{"formula": "scandium oxide (Sc₃O)", "sg": "P6₃22", "xc": "r2SCAN meta-GGA", "remark": "with most of the surface rearranged", "elongation of the equilibrium crystal shape": 1.16, "flatness of the crystal's equilibrium form": 1, "Wulff-shape surface energy Σγ_hkl A_hkl/ΣA_hkl [J m-2]": 1.21, "energy of formation of a 5 nm nanocrystal [eV atom⁻¹]": -1.402, "sphericity (Wulff construction)": 0.94}
{"formula": "ScV2O4", "sg": "I41/amd", "xc": "r2SCAN meta-GGA", "remark": "with most of the surface rearranged", "elongation of the equilibrium crystal shape": 1.18, "flatness of the crystal's equilibrium form": 1, "fraction of the Wulff shape covered by the predominant {hkl} family [%]": 50, "Wulff-shape surface energy Σγ_hkl A_hkl/ΣA_hkl [J m-2]": 1.48, "energy of formation of a 5 nm nanocrystal [eV atom⁻¹]": -2.812, "sphericity (Wulff construction)": 0.91}
{"formula": "potassium lanthanum fluoride (KLaF₄)", "sg": "I4₁/amd", "xc": "r2SCAN meta-GGA", "elongation of the equilibrium crystal shape": 1, "flatness of the crystal's equilibrium form": 1, "fraction of the Wulff shape covered by the predominant {hkl} family [%]": 91, "Wulff-shape surface energy Σγ_hkl A_hkl/ΣA_hkl [J m-2]": 0.37, "energy of formation of a 5 nm nanocrystal [eV atom⁻¹]": -3.950, "sphericity (Wulff construction)": 0.87}
{"formula": "Sc₄GeTe₃", "sg": "Cmmm", "xc": "r²SCAN+rVV10", "elongation of the equilibrium crystal shape": 1.05, "flatness of the crystal's equilibrium form": 1.01, "fraction of the Wulff shape covered by the predominant {hkl} family [%]": 67, "Wulff-shape surface energy Σγ_hkl A_hkl/ΣA_hkl [J m-2]": 0.66, "energy of formation of a 5 nm nanocrystal [eV atom⁻¹]": -1.141, "sphericity (Wulff construction)": 0.81}
{"formula": "InV2O5", "sg": "Cmcm", "xc": "r2SCAN meta-GGA", "elongation of the equilibrium crystal shape": 1.1, "flatness of the crystal's equilibrium form": 1.13, "fraction of the Wulff shape covered by the predominant {hkl} family [%]": 58, "Wulff-shape surface energy Σγ_hkl A_hkl/ΣA_hkl [J m-2]": 0.93, "energy of formation of a 5 nm nanocrystal [eV atom⁻¹]": -2.260, "sphericity (Wulff construction)": 0.86}
{"formula": "Os₁₆CsSi₁₄Sb₂", "sg": "Pmn2₁", "xc": "r2SCAN meta-GGA", "elongation of the equilibrium crystal shape": 1.09, "flatness of the crystal's equilibrium form": 5.83, "fraction of the Wulff shape covered by the predominant {hkl} family [%]": 77, "Wulff-shape surface energy Σγ_hkl A_hkl/ΣA_hkl [J m-2]": 0.61, "energy of formation of a 5 nm nanocrystal [eV atom⁻¹]": -0.077, "sphericity (Wulff construction)": 0.56}
{"formula": "Ta17Se3S4", "sg": "P4/nmm", "xc": "r²SCAN+rVV10", "elongation of the equilibrium crystal shape": 1, "flatness of the crystal's equilibrium form": 5.35, "fraction of the Wulff shape covered by the predominant {hkl} family [%]": 73, "Wulff-shape surface energy Σγ_hkl A_hkl/ΣA_hkl [J m-2]": 0.80, "energy of formation of a 5 nm nanocrystal [eV atom⁻¹]": -0.372, "sphericity (Wulff construction)": 0.59}
{"formula": "zirconium gallium carbide (Zr₂GaC)", "sg": "P6₃/mmc", "xc": "r2SCAN meta-GGA", "elongation of the equilibrium crystal shape": 1.19, "flatness of the crystal's equilibrium form": 1, "fraction of the Wulff shape covered by the predominant {hkl} family [%]": 41, "Wulff-shape surface energy Σγ_hkl A_hkl/ΣA_hkl [J m-2]": 1.89, "energy of formation of a 5 nm nanocrystal [eV atom⁻¹]": -0.576, "sphericity (Wulff construction)": 0.94}
{"formula": "Mo", "xc": "r2SCAN meta-GGA", "elongation of the equilibrium crystal shape": 1, "flatness of the crystal's equilibrium form": 1, "Wulff-shape surface energy Σγ_hkl A_hkl/ΣA_hkl [J m-2]": 3.13, "energy of formation of a 5 nm nanocrystal [eV atom⁻¹]": 0.375, "sphericity (Wulff construction)": 0.97, "experiment": "mean surface energy = 2.6 J/m²"}
{"formula": "tantalum molybdenum boride (TaMo₂B₂)", "sg": "P4/mbm", "xc": "r²SCAN+rVV10", "elongation of the equilibrium crystal shape": 1, "flatness of the crystal's equilibrium form": 1.06, "fraction of the Wulff shape covered by the predominant {hkl} family [%]": 38, "Wulff-shape surface energy Σγ_hkl A_hkl/ΣA_hkl [J m-2]": 3.18, "energy of formation of a 5 nm nanocrystal [eV atom⁻¹]": -0.221, "sphericity (Wulff construction)": 0.95}
{"formula": "cotunnite-type CaF₂", "xc": "r2SCAN meta-GGA", "elongation of the equilibrium crystal shape": 1.14, "flatness of the crystal's equilibrium form": 1, "fraction of the Wulff shape covered by the predominant {hkl} family [%]": 26, "Wulff-shape surface energy Σγ_hkl A_hkl/ΣA_hkl [J m-2]": 0.72, "energy of formation of a 5 nm nanocrystal [eV atom⁻¹]": -4.140, "sphericity (Wulff construction)": 0.94, "experiment": "CaF2 (Fm-3m): surface energy = 0.45 J/m² (experimental)"}
{"formula": "Bi5Ru2O12", "sg": "C2/m", "xc": "r2SCAN meta-GGA", "elongation of the equilibrium crystal shape": 1.14, "Wulff-shape surface energy Σγ_hkl A_hkl/ΣA_hkl [J m-2]": 0.48}
{"formula": "scandium zirconium nitride (Sc₅Zr₄N₁₀)", "sg": "C2/m", "xc": "r²SCAN+rVV10", "elongation of the equilibrium crystal shape": 1, "flatness of the crystal's equilibrium form": 1.03, "fraction of the Wulff shape covered by the predominant {hkl} family [%]": 33, "Wulff-shape surface energy Σγ_hkl A_hkl/ΣA_hkl [J m-2]": 1.58, "energy of formation of a 5 nm nanocrystal [eV atom⁻¹]": -1.891, "sphericity (Wulff construction)": 0.81}
{"formula": "CsK5Mg6F18", "sg": "C2/m", "xc": "r²SCAN+rVV10", "elongation of the equilibrium crystal shape": 1, "flatness of the crystal's equilibrium form": 1, "fraction of the Wulff shape covered by the predominant {hkl} family [%]": 32, "Wulff-shape surface energy Σγ_hkl A_hkl/ΣA_hkl [J m-2]": 0.68, "energy of formation of a 5 nm nanocrystal [eV atom⁻¹]": -3.524, "sphericity (Wulff construction)": 0.84}
{"formula": "manganese titanium oxide (MnTi₂O₅)", "sg": "C2/c", "xc": "r2SCAN meta-GGA", "elongation of the equilibrium crystal shape": 1.05, "flatness of the crystal's equilibrium form": 1.22, "fraction of the Wulff shape covered by the predominant {hkl} family [%]": 28, "Wulff-shape surface energy Σγ_hkl A_hkl/ΣA_hkl [J m-2]": 1.07, "energy of formation of a 5 nm nanocrystal [eV atom⁻¹]": -2.883}
{"formula": "tI32-BaGe₃", "xc": "r²SCAN+rVV10", "elongation of the equilibrium crystal shape": 1.24, "flatness of the crystal's equilibrium form": 1, "fraction of the Wulff shape covered by the predominant {hkl} family [%]": 36, "Wulff-shape surface energy Σγ_hkl A_hkl/ΣA_hkl [J m-2]": 0.71, "energy of formation of a 5 nm nanocrystal [eV atom⁻¹]": -0.235, "sphericity (Wulff construction)": 0.97}
{"formula": "copper gold thallium telluride (Cu₁₈Au₆TlTe)", "sg": "Pmmm", "xc": "r2SCAN meta-GGA", "elongation of the equilibrium crystal shape": 1.01, "fraction of the Wulff shape covered by the predominant {hkl} family [%]": 73, "Wulff-shape surface energy Σγ_hkl A_hkl/ΣA_hkl [J m-2]": 0.51}
{"formula": "AlCu₅NiKAs₂", "sg": "R3m", "xc": "r2SCAN meta-GGA", "elongation of the equilibrium crystal shape": 1, "fraction of the Wulff shape covered by the predominant {hkl} family [%]": 40}
{"formula": "bismuth telluride (Bi₁₆Te₂₃)", "sg": "P3̄m1", "xc": "r²SCAN+rVV10", "elongation of the equilibrium crystal shape": 1, "flatness of the crystal's equilibrium form": 2.54, "fraction of the Wulff shape covered by the predominant {hkl} family [%]": 50, "Wulff-shape surface energy Σγ_hkl A_hkl/ΣA_hkl [J m-2]": 0.28, "energy of formation of a 5 nm nanocrystal [eV atom⁻¹]": -0.143, "sphericity (Wulff construction)": 0.78}
{"formula": "La9C48O8", "sg": "R-3m", "xc": "r²SCAN+rVV10", "elongation of the equilibrium crystal shape": 1, "flatness of the crystal's equilibrium form": 5.54, "fraction of the Wulff shape covered by the predominant {hkl} family [%]": 67, "Wulff-shape surface energy Σγ_hkl A_hkl/ΣA_hkl [J m-2]": 0.90, "energy of formation of a 5 nm nanocrystal [eV atom⁻¹]": -0.662, "sphericity (Wulff construction)": 0.61}
{"formula": "copper tin antimonide (Cu₄Sn₃Sb)", "sg": "P6̄m2", "xc": "r²SCAN+rVV10", "remark": "with most of the surface rearranged", "elongation of the equilibrium crystal shape": 1.04, "flatness of the crystal's equilibrium form": 1, "fraction of the Wulff shape covered by the predominant {hkl} family [%]": 40, "Wulff-shape surface energy Σγ_hkl A_hkl/ΣA_hkl [J m-2]": 0.96, "energy of formation of a 5 nm nanocrystal [eV atom⁻¹]": 0.132, "sphericity (Wulff construction)": 0.96}
{"formula": "BaGd2O4", "sg": "Pnma", "xc": "r2SCAN meta-GGA", "elongation of the equilibrium crystal shape": 1.1, "flatness of the crystal's equilibrium form": 1.09, "fraction of the Wulff shape covered by the predominant {hkl} family [%]": 23, "Wulff-shape surface energy Σγ_hkl A_hkl/ΣA_hkl [J m-2]": 1.01, "energy of formation of a 5 nm nanocrystal [eV atom⁻¹]": -3.348, "sphericity (Wulff construction)": 0.93}
{"formula": "lithium yttrium tin silicide (Li₂Y₁₄SnSi₁₅)", "sg": "Pmm2", "xc": "r2SCAN meta-GGA", "remark": "with most of the surface rearranged", "elongation of the equilibrium crystal shape": 1.12, "flatness of the crystal's equilibrium form": 13.14, "fraction of the Wulff shape covered by the predominant {hkl} family [%]": 87, "Wulff-shape surface energy Σγ_hkl A_hkl/ΣA_hkl [J m-2]": 0.21, "sphericity (Wulff construction)": 0.37}
{"formula": "Ta2Te3", "sg": "C2/m", "xc": "r²SCAN+D4", "elongation of the equilibrium crystal shape": 1.19, "flatness of the crystal's equilibrium form": 4.51, "fraction of the Wulff shape covered by the predominant {hkl} family [%]": 69, "Wulff-shape surface energy Σγ_hkl A_hkl/ΣA_hkl [J m-2]": 0.32, "energy of formation of a 5 nm nanocrystal [eV atom⁻¹]": -0.321, "sphericity (Wulff construction)": 0.62}
{"formula": "scandium zirconium oxide (ScZr₃O)", "sg": "Pm3̄m", "xc": "r2SCAN meta-GGA", "elongation of the equilibrium crystal shape": 1, "flatness of the crystal's equilibrium form": 1, "fraction of the Wulff shape covered by the predominant {hkl} family [%]": 49, "Wulff-shape surface energy Σγ_hkl A_hkl/ΣA_hkl [J m-2]": 1.52, "energy of formation of a 5 nm nanocrystal [eV atom⁻¹]": -0.920, "sphericity (Wulff construction)": 0.93}
{"formula": "yttrium magnesium nitride (Y₃MgN)", "sg": "Pm3̄m", "xc": "r²SCAN+rVV10", "elongation of the equilibrium crystal shape": 1, "flatness of the crystal's equilibrium form": 1, "fraction of the Wulff shape covered by the predominant {hkl} family [%]": 62, "Wulff-shape surface energy Σγ_hkl A_hkl/ΣA_hkl [J m-2]": 1.29, "energy of formation of a 5 nm nanocrystal [eV atom⁻¹]": -0.613, "sphericity (Wulff construction)": 0.92}
{"formula": "sillenite AlBi₁₂O₂₀", "xc": "r²SCAN+rVV10", "remark": "with most of the surface rearranged", "elongation of the equilibrium crystal shape": 1, "flatness of the crystal's equilibrium form": 1, "fraction of the Wulff shape covered by the predominant {hkl} family [%]": 39, "Wulff-shape surface energy Σγ_hkl A_hkl/ΣA_hkl [J m-2]": 0.65, "energy of formation of a 5 nm nanocrystal [eV atom⁻¹]": -1.384, "sphericity (Wulff construction)": 0.97}
{"formula": "intermetallic Co₄Ga", "sg": "P1̄", "xc": "r2SCAN meta-GGA", "elongation of the equilibrium crystal shape": 1.09, "flatness of the crystal's equilibrium form": 1.01, "Wulff-shape surface energy Σγ_hkl A_hkl/ΣA_hkl [J m-2]": 2.01, "energy of formation of a 5 nm nanocrystal [eV atom⁻¹]": 0.162, "sphericity (Wulff construction)": 0.93}
{"formula": "titanium cadmium zinc boride (Ti₄Cd₃ZnB₇)", "sg": "P3̄m1", "xc": "r2SCAN meta-GGA", "elongation of the equilibrium crystal shape": 1, "flatness of the crystal's equilibrium form": 8.7, "fraction of the Wulff shape covered by the predominant {hkl} family [%]": 82, "Wulff-shape surface energy Σγ_hkl A_hkl/ΣA_hkl [J m-2]": 0.68}
{"formula": "La5Te3", "sg": "P63/mcm", "xc": "r²SCAN+rVV10", "elongation of the equilibrium crystal shape": 1.04, "flatness of the crystal's equilibrium form": 1, "fraction of the Wulff shape covered by the predominant {hkl} family [%]": 42, "Wulff-shape surface energy Σγ_hkl A_hkl/ΣA_hkl [J m-2]": 0.86, "energy of formation of a 5 nm nanocrystal [eV atom⁻¹]": -1.122, "sphericity (Wulff construction)": 0.96}
{"formula": "tetragonal SiS₂", "xc": "r²SCAN+rVV10", "remark": "with most of the surface rearranged", "elongation of the equilibrium crystal shape": 1.14, "flatness of the crystal's equilibrium form": 1, "fraction of the Wulff shape covered by the predominant {hkl} family [%]": 54, "Wulff-shape surface energy Σγ_hkl A_hkl/ΣA_hkl [J m-2]": 0.82, "energy of formation of a 5 nm nanocrystal [eV atom⁻¹]": -0.605, "sphericity (Wulff construction)": 0.94}
{"formula": "bismuth magnesium oxide (Bi₄MgO₈)", "sg": "P1̄", "xc": "r2SCAN meta-GGA", "elongation of the equilibrium crystal shape": 1.4, "flatness of the crystal's equilibrium form": 1.22, "fraction of the Wulff shape covered by the predominant {hkl} family [%]": 32, "Wulff-shape surface energy Σγ_hkl A_hkl/ΣA_hkl [J m-2]": 0.42, "energy of formation of a 5 nm nanocrystal [eV atom⁻¹]": -1.324}